Computed values

1. monoclinic HfO2 in P21/c, C on O's site next to S on O's site, charge -1, spin 1/2, on the O site with 4 Hf at a mean 2.20 Å and the O site with 3 Hf at a mean 2.08 Å, about C1 symmetry, nucleus: Hf with 6 O at 2.08 to 2.31 Å and 1 C at 2.17 Å, 2.17 Å from the atom with the most spin: r2SCAN on HSE06 geometries (remark: this charge is never the stable one) ∫(ρ↑ − ρ↓) dV over the atom's Voronoi cell 0.092 electrons